Calculated properties

formula & space group & case & functional & remark & result \\
\hline
w-AlN & - & (O_N + Li_Al) complex, charge +1, spin 1, about Cs symmetry, nucleus: Al with 4 N at 1.87 to 1.89 Å, 1.89 Å from the atom with the most spin, mean of 2 alike, the lower in isotropic coupling's size of 2 such & PBEsol on HSE06 geometries & the isotropic part lacks core polarization & ²⁷Al isotropic hyperfine coupling constant -9.62 MHz; axial part b of the aluminum-27 hyperfine interaction (A∥ = A_iso + 2b) 0.59 MHz \\
clean Ag(111) & - & ordered monolayer of the carboxylic acid C7HF5O2 (R-COOH → RCOO* + ½ H2, R = pentafluorophenyl), molecules packed at 3.97 per nm², 2 to a cell & optB88-vdW on rev-vdW-DF2 geometries & this kind of calculation missed its lab check; such changes were mostly too negative; noisy by about 0.05 eV & WF shift vs. uncoated substrate 1.09 eV \\
Zn diffusion along the Σ3 (112)[1-10] symmetric tilt grain boundary in bcc Mo & - & - & RPBE & the same calculation in r2SCAN missed its lab check & excess energy of Zn on a substitutional site over the most favorable Zn configuration there 0.00 eV; E(Zn_Mo + V_Mo pair) − E(most stable Zn state there) 2.30 eV \\
SiO2 & - & Si recoil, 180-atom α-quartz-type supercell at 0 K, 46.9 eV transferred to a primary knock-on atom with 4 bonded O neighbors, impulse tilted approx. 3° from [0001] and 42° from the direction toward one of them, O atom at forward distance 4.3 Å and perpendicular distance 0.9 Å, individual trajectory & DFT-r2SCAN & not checked against measurements & trajectory maximum of E_pot − E_pot(perfect crystal) 35.67 eV \\
reconstructed clean m-HfO2(001) surface, subsequently with S substituted for O at 11.4 nm⁻² & - & recoil ejection of Hf from the surface, Hf launched straight out along the surface normal, 2×Hf-O + 5×Hf-S bonds, 1.36 Å under the highest atom, A = 1.06 nm², T = 0 K & r2SCAN molecular dynamics & not checked against measurements; it probably has to squeeze past another atom & recoil ejection threshold for Hf leaving as HfS2 20.6 eV \\
two-layer WSSe stack with atomic planes S, W, Se, Se, W, S from bottom to top, under interlayer sliding from AbA BcB into AbA CaC stacking & - & -2% equibiaxial strain, bottom-up stacking notation, uppercase anions & DFT (LDA) & not checked against measurements & single-layer 2D elastic constant C11 170.2 N/m; single-layer 2D elastic constant C12 30.9 N/m \\
near-interface hydrogen interstitial in SiO2/Si(001) model 3 & - & in a-SiO2, 1.3 Å from interface 1, bonded to 1 Si when q = +1 and to 1 Si when q = -1, E_F − E_VBM(Si) = 0, H2 molecular reference & DFT-r2SCAN & one site in one model; its rebonding leaves an atom further out short of a bond; the H stays a proton, with its electrons on the stack's own atoms; not checked against measurements & formation energy (q = 0) 1.00 eV \\
B1 BaO with 2 substitutional Mg on the Ba sublattice per 16-formula-unit supercell & - & one quasirandom arrangement, vanishing stress tensor, sp. gr. Cm & HSE06 on r2SCAN+rVV10 geometries & not checked against measurements & calculated electronic band gap 3.81 eV \\
shorted FeCAP made of (001)-oriented Pca21 HfO2 and (100)-oriented, oxygen-terminated IrO2 electrodes & - & 8 cation planes thick, rutile IrO2 strained to fit the film, abrupt single-domain model, polarization counted from cubic fluorite, polarized from bottom to top, with one O moved from the film's outermost layer into the electrode at the bottom interface, one per 79 Å², neutral cell & r2SCAN+rVV10 & this method missed its lab check; the electrode is strained by up to 5.1%; includes a slide or shear of the stack; the film became distorted at an interface & O transfer energy from the film into the electrode 4.42 eV \\
the gas-phase dissociative electron attachment e⁻ + PH2(NiPr2) → PH(NiPr2) + H⁻ & - & - & ωB97M-V//ωB97X-D3(BJ) & not checked against measurements & thermodynamic energy threshold E_thr at 0 K 2.32 eV \\
diffusion of Cu along the coincidence interface between Ir(111) and N-terminated TiN(111) & - & coincidence-site match of 16:13 surface cells, θ = 13.9°, TiN strain 0.8%, 0.8% & DFT-r2SCAN & this method missed its lab check; an idealized interface & sum of migration energy along [-101] and any defect formation energy 1.69 eV; sum of migration energy along [1-21] and any defect formation energy 1.69 eV; change in diffusion activation energy from bulk to boundary (direction of lowest activation energy) -2.33 eV; Q_gb,min − Q_bulk + E_seg -3.25 eV \\
fluorinated α-Al2O3(0001), with 15.3 bridging F per nm² & - & band of the Al-F stretch of F bonded to two Al (mixed with the symmetric Al-F stretch of F bonded to two Al; motion of the slab's own bonds; 20 modes per cell), supercell cross-section 1.4 nm² & DFT-PBEsol & such values missed their lab check in r2SCAN+rVV10 & intensity-weighted average harmonic wavenumber 636 cm-1 \\
amorphous indium gallium zinc oxide with an atomic ratio of In:Ga:Zn = 3:1:1 & - & O atom (bonded to 3 In and 1 Zn; 3.58 Å from the defect) at an O vacancy with one H 4.0 Å away (charge -1; as H on metal; the missing O was bonded to 2 In and 2 Zn; the metals nearest to the vacant site are Ga at 1.6 Å, In at 1.6 Å, Zn at 2.1 Å, Ga at 3.2 Å and Zn at 3.4 Å) & LAK on r2SCAN geometries & such values missed their lab check; a learned potential made the glass; it may ionize in a larger cell; metals trap two of the electrons, and in HSE06 such forms are almost never as stable as charge +1 & ¹⁷O quadrupole coupling constant (C_Q) 1.90 MHz \\
reaction CoCp(CO)2* → Co(CO)2* + (Cp)* on Si-terminated CoSi2(111) precovered with 3.4 (Cp) per nm² & - & cell cross-section 1.49 nm^2 & RPBE//rev-vdW-DF2 & the barrier may be far too high, as the path may not begin at the reactant's lowest pose; the layer rearranges into a higher form than its reference, and a lower one may exist; the search may have missed a lower arrangement of the layer; DFT didn't follow the whole path & E_TS relative to the gas-phase reactant 3.26 eV \\
clean β-Si3N4(10-10) surface & - & surface N atom (bonded to 4 Si; 1.9 Å below the adsorbate-free surface's top heavy atom; one of 2 alike) beside reacted AlCl3 (split into AlCl (on N) and 2 × Cl (on Si)), at a coverage of 0.76/nm² & r2SCAN+rVV10 & other products may be lower & shortest N–Si bond 1.83 Å; N-Si bond length (max) 2.14 Å \\
aqueous-phase F⁻ attack that cleaves the Si–N bond of the SiN_x model cluster Si(NH2)3-NH2 & - & no added explicit water, 1 mol L⁻¹ etchant, associative reaction path & PBE0-D3(BJ)/SMD//B3LYP-D4 & this method missed its lab check; with so few waters the barrier may be far off; ωB97M-V's Si-N barriers are far below those from measured etch rates & overall free-energy barrier ΔG‡ (25 °C, largest climb from the reactants or any earlier minimum) 109.2 kJ/mol; log10 of the per-bond transition state theory rate in s⁻¹ at 25 °C in 1 M etchant -6.3 \\
an O vacancy with added H near the interface of Al2O3 on Al0.25Ga0.75N(0001) & - & 0.8 Å into the amorphous Al2O3 from interface 1, the Ga face, (0001), of Al0.25Ga0.75N against Al2O3 & DFT-r2SCAN & one site in one model; shallow levels aren't counted; the passivant doesn't stay bonded at the defect; a nearby site is lower; a lower state of another sort isn't counted & most stable defect charge state with the Fermi energy at the valence-band maximum of Al0.25Ga0.75N 3 e; q(E_F = E_CBM), Al0.25Ga0.75N 1 e \\
magnesium-doped BAs (F-43m) with a dopant concentration of 5.7×10²⁰ atoms/cm³ (1.56% of the boron replaced) & - & regularly spaced neutral dopants, constrained to the pristine r2SCAN cell, no SO coupling & TASK on r2SCAN geometries & not checked against measurements; the mass is rough, as the band is strongly mixed & band velocity at E_F normalised to the undoped value after correction for band folding by the dopant array 0.82 \\
Ge(100)-(2×1)-H with singly H-terminated dimer atoms & - & reaction Ge-H* + AlCl3 → Ge-Cl* + AlHCl2 (ligand's swap with surface hydrogen), periodic surface cell, 1.28 nm² & RPBE//r2SCAN+rVV10 & not checked against measurements & precursor-state adsorption energy before reaction (negative = bound) 0.04 eV; energy of the separated products relative to the separated reactants 0.69 eV; reaction energy to the adsorbed product state, referenced to the separated reactants, before desorption 0.59 eV; desorption energy E_des (gaseous product) 0.10 eV \\
hafnium nitride HfN & Fm-3m & unsupported (100) film with a thickness of 1.8 nm, made, number of atomic layers: 8, T: 300 K, transport axis: [001] & PBEsol on rescaled r2SCAN geometries & not checked against measurements & width-normalised ballistic conductance for a chemical potential shift of -0.2 eV 21.3 G₀/nm; width-normalised ballistic conductance for a chemical potential shift of -0.1 eV 21.1 G₀/nm; width-normalised ballistic conductance for a chemical potential shift of +0.1 eV 21.4 G₀/nm; width-normalised ballistic conductance for a chemical potential shift of +0.2 eV 21.7 G₀/nm \\
gaseous ZnEt(nBu) & - & name: butyl(ethyl)zinc & G0W0@ωB97X-D3(BJ)//ωB97X-D3(BJ) & - & E_B of occupied level 1 (numbered from the HOMO, degenerate levels grouped) 8.7 eV \\
product complex of the gas-phase protolysis Ru(dmpd)2 + HI → Ru(dmpd)I + Hdmpd & - & singlet; Hdmpd: 2,4-dimethyl-1,3-pentadiene, dmpd: 2,4-dimethylpentadienyl & ωB97X-D3(BJ) & - & S − S(separated reactants) at 298 K and 1 bar -142.6 J/(mol K); Hirshfeld partial charge summed over the first reactant's atoms 0.24 e \\
an adlayer of Me-amd on Al-terminated Ni2Al3(10-11) & - & 1.93 nm² cell, Me-amd: N,N'-dimethylacetamidinate & r2SCAN+rVV10//rev-vdW-DF2 & not checked against measurements & E_f/adsorbate (mean) at 0.5 per nm², gas references CH4, NH3 and H2 2.26 eV; E_f/adsorbate (mean) at 1.0 per nm², gas references CH4, NH3 and H2 2.29 eV; E_f/adsorbate (mean) at 1.6 per nm², gas references CH4, NH3 and H2 2.32 eV; E_f/adsorbate (mean) at 2.1 per nm², gas references CH4, NH3 and H2 2.35 eV; E_f/adsorbate (mean) at 2.6 per nm², gas references CH4, NH3 and H2 2.44 eV; E_f/adsorbate (mean) at 3.1 per nm², gas references CH4, NH3 and H2 2.55 eV \\
rutile SnO2, clean (110) surface & - & ordered monolayer of the phosphonic acid C2H7O3P (R-PO(OH)2 → RPO3H* + H*, R = ethyl, H* on a surface anion), molecules packed at 4.66 per nm², 2 to a cell & rev-vdW-DF2 & this kind of calculation missed its lab check; sensitive to the slab's thickness; such changes were mostly too negative; not every molecule is bonded to the surface & ΔWF upon coating (vacuum-level offset, band bending not included) -2.02 eV \\